Computed values

tetragonal rutile SnO<sub>2</sub>, zinc replacing tin next to fluorine replacing oxygen, charge 0, spin 1/2, about Cs symmetry, nucleus: Sn with 6 O at 2.01 to 2.14 Å, 2.14 Å from the atom with the most spin by HSE (remark: the isotropic part lacks core polarization) => principal ¹¹⁹Sn hyperfine value (smallest in size) 137 MHz, principal ¹¹⁹Sn hyperfine value (middle in size) 140 MHz, principal ¹¹⁹Sn hyperfine value (largest in size) 155 MHz